Computed values

crystal & symmetry & functional & bulk modulus [GPa] \\
\hline
rhombohedral CsNi$_3$Ge$_2$Si$_2$ & R$\bar{3}$m & r2SCAN+rVV10 & 41 \\
Ni4TiGe3O12 & R-3 & r2SCAN & 213 \\
rhombohedral AlB & R3m & r2SCAN+rVV10 & 138 \\
monoclinic TlAl$_3$(BO$_3$)$_4$ & C2/c & r2SCAN+rVV10 & 205 \\
rhombohedral GaCrO$_3$ & R32 & r2SCAN+U & 236 \\
V4ZnSi7 & C2/c & r2SCAN & 178 \\
cubic MgFeRh$_2$ & Fm$\bar{3}$m & r2SCAN & 172 \\
rhombohedral BaSr$_3$N$_2$Br$_2$ & R$\bar{3}$m & r2SCAN & 47 \\
SrCdB8O14 & Pm & r2SCAN & 142 \\
monoclinic BaCuB$_2$O$_5$ & C2 & r2SCAN & 62 \\
Ba2La2Sb3 & I213 & r2SCAN+rVV10 & 44 \\
orthorhombic ZnAl$_2$SeS$_3$ & Pnma & r2SCAN+rVV10 & 50 \\
Tb3IrTe2 & C2/m & r2SCAN & 67 \\
rhombohedral RbLaF$_4$ & R$\bar{3}$m & r2SCAN+U & 46 \\
monoclinic In$_2$WO$_4$ & C2 & r2SCAN+rVV10 & 21 \\
cubic Ru$_2$GaGe & Fm$\bar{3}$m & r2SCAN & 232 \\
monoclinic Ca$_4$NiAu$_7$ & Pm & r2SCAN & 76 \\
hexagonal BaCuSi & P6$_3$/mmc & r2SCAN & 54 \\
orthorhombic thorium monosilicide (ThSi) & Cmcm & r2SCAN+rVV10 & 98 \\
Rb3PbLa4Ta5O21 & P21/m & r2SCAN & 52 \\
hexagonal NdSiC$_6$ & P6/mmm & r2SCAN+rVV10 & 139 \\
orthorhombic HfTi$_4$N$_6$ & Cmcm & r2SCAN & 267 \\
trigonal Ba$_2$NiPt$_2$ & P$\bar{3}$m1 & r2SCAN & 25 \\
tetragonal Ta$_4$Ni$_2$Rh$_3$Ir$_7$ & P$\bar{4}$m2 & r2SCAN & 314 \\